RhV2S4 (C2/m) was studied in r2SCAN meta-GGA, where its average volume per atom equals 16.0 Å3/atom. Within r2SCAN meta-GGA, NiRhAl2 (Pmma) is found to have an ε″ (interband, 0.5 eV) of 55, an ε″ (interband, 0.75 eV) of 30, an ε″ (interband, 1 eV) of 35, an ε″ (interband, 1.25 eV) of 25, an ε″ (interband, 1.5 eV) of 16 and an ε″ (interband, 2 eV) of 11. orthorhombic AlAuCaZn2 (Imm2) was studied in r2SCAN meta-GGA, where its electric field gradient Vzz at Ca equals 1.80 ×10²¹ V/m², its Ca quadrupolar asymmetry parameter ηQ equals 0.10, its magnitude of the Ca quadrupole coupling constant equals 1.78 MHz, its highest ν_NQR(Ca) equals 0.380 MHz, its electric field gradient Vzz at Al equals -0.90 ×10²¹ V/m² and its Al quadrupolar asymmetry parameter ηQ equals 0.09. monoclinic BaTe6U (P21/c) was studied in r²SCAN+rVV10, where its formation energy equals -0.94 eV/atom. Within r2SCAN meta-GGA, Mn3RuIr12 (P4/mmm) is found to have a Bader volume averaged over Mn sites of 9.0 Å³, a Bader volume averaged over Ru sites of 12.3 Å³ and a Bader volume averaged over Ir sites of 15.3 Å³. rhombohedral Cl6InLi2Na (R3) was studied in r²SCAN+SOC, where its energy separation of the spin-split valence bands equals 22 meV and its spin splitting ΔCB equals 0.00 meV. Within r2SCAN meta-GGA, orthorhombic AuCo2Th2 (Cmmm) is found to have a Bader volume averaged over Th sites of 22.0 Å³, a Bader volume averaged over Co sites of 15.1 Å³ and a Bader volume averaged over Au sites of 26.5 Å³. orthorhombic AsGaPd3 (Pmc21) was studied in r2SCAN meta-GGA, where its electric field gradient Vzz at Ga equals 8.92 ×10²¹ V/m², its Ga quadrupolar asymmetry parameter ηQ equals 0.33, its magnitude of the Ga quadrupole coupling constant equals 36.9 MHz, its highest ν_NQR(Ga) equals 18.8 MHz, its electric field gradient Vzz at As equals 9.41 ×10²¹ V/m² and its As quadrupolar asymmetry parameter ηQ equals 0.89.